Computed values

DFT-PBEsol run on Ni3InSnSe2 (space group R-3m) finished: electron-phonon resistivity at 300 K = 36.8 μΩ cm